YNi2Cu [R-3m]
functional: PET-OMat-S (machine-learned potential)
volume: 16.1 Å³/atom

Zr3Fe2Au [P4/mmm]
functional: PBEsol
lowest optical phonon at the zone centre (negative if imaginary): 47.94 cm⁻¹